Within r2SCAN+rVV10, PbBi4S7 in Cm, No. 8 is found to have a heat of formation of -0.51 eV/atom.

Cs4Au2PBi in Amm2, No. 38 was studied in TPSS, where its heat of formation equals -0.41 eV/atom.

Within MACE-MPA-0 (machine-learned potential), ordered Hf0.25Ti0.75O2 in C2/m, No. 12 is found to have a heat of formation of -3.30 eV/atom.

TiWCo3 in Cc, No. 9 was studied in PBEsol, where its heat of formation equals -0.15 eV/atom.

Within PBEsol, sodium hexafluorochromate(III) in P-31c, No. 163 is found to have a heat of formation of -2.75 eV/atom.

Ta2RhTe6 in C2/m, No. 12 was studied in rVV10, where its heat of formation equals -0.26 eV/atom.

C12H32N2S9 in C2, No. 5 was studied in SevenNet-0+D3(BJ) (machine-learned potential), where its heat of formation equals -0.21 eV/atom.

AgInGeS4 in I-4, No. 82 was studied in HSE06, where its heat of formation equals -0.48 eV/atom.

Within LDA, PdSnSe3 in C2/m, No. 12 (remark: doubtful: it includes the strain energy of another functional's geometry) is found to have a heat of formation of -0.26 eV/atom.

Within PBEsol+D3, ordered Ba0.5Sr0.5Sn2O3 in Amm2, No. 38 (remark: doubtful: it includes the strain energy of another functional's geometry) is found to have a heat of formation of -1.90 eV/atom.

SnSeS in P2/m, No. 10 was studied in PBEsol, where its heat of formation equals -0.22 eV/atom.

Within r2SCAN, MgNiC2O6 in R-3 is found to have a heat of formation of -1.84 eV/atom.

Ti3PtB4 in Pmmm, No. 47 was studied in PBEsol, where its heat of formation equals -1.04 eV/atom.

CaOF in C2/m, No. 12 was studied in mBEEF (remark: doubtful: it includes the strain energy of another functional's geometry), where its heat of formation equals -3.23 eV/atom.

Hf5Hg4Al in P4/mmm, No. 123 was studied in MS-B86bl, where its heat of formation equals -0.23 eV/atom.

Within PBEsol, Fe2AgGa3 in P4/mmm, No. 123 is found to have a heat of formation of -0.08 eV/atom.

La3CuSnSe7 in P63 was studied in PBEsol, where its heat of formation equals -1.42 eV/atom.

V2Al in Cmcm, No. 63 was studied in HSE06, where its heat of formation equals -0.24 eV/atom.

TaCo2B4 in Immm was studied in WC (remark: doubtful: it includes the strain energy of another functional's geometry), where its heat of formation equals -0.57 eV/atom.

Zr8Nb in I4/mmm, No. 139 was studied in HSE06, where its heat of formation equals 0.17 eV/atom.

Within TM, AuCu4In3 in P3m1, No. 156 (remark: doubtful: it includes the strain energy of another functional's geometry) is found to have a heat of formation of 0.19 eV/atom.

MnAg3 in P4/nmm, No. 129 was studied in PBEsol, where its heat of formation equals 0.17 eV/atom.

Within PBEsol, CdZn2Se2Te in P3m1, No. 156 is found to have a heat of formation of -0.50 eV/atom.

Cd3AlGa2Bi3Te3 in Cc, No. 9 was studied in r2SCAN+D4, where its heat of formation equals -0.25 eV/atom.

Within SevenNet-l3i5+D3(BJ) (machine-learned potential), ordered ZnIn1.5Al0.5O4 in R-3m, No. 166 is found to have a heat of formation of -1.81 eV/atom.

Within r2SCAN, Fr2NiF6 in Fm-3m, No. 225 is found to have a heat of formation of -2.45 eV/atom.

Within SevenNet-l3i5 (machine-learned potential), Cs5AuO2Te in P4/mmm, No. 123 is found to have a heat of formation of -1.04 eV/atom.

Within vdW-DF2, ordered Mg0.75Cd0.25TiN2 in P1, No. 1 (remark: doubtful: it includes the strain energy of another functional's geometry) is found to have a heat of formation of -1.29 eV/atom.

Mn3Co3Ni4 in P3m1, No. 156 was studied in PBEsol, where its heat of formation equals 0.00 eV/atom.

Within MACE-MPA-0 (machine-learned potential), TiW2MoCo8 in P3m1, No. 156 is found to have a heat of formation of -0.06 eV/atom.

Within PBEsol+D3(BJ), zinc metagermanate in Cmcm, No. 63 (remark: doubtful: it includes the strain energy of another functional's geometry) is found to have a heat of formation of -1.56 eV/atom.

Within PBEsol, ordered SnTe0.5Se0.5 in P-6m2, No. 187 is found to have a heat of formation of -0.29 eV/atom.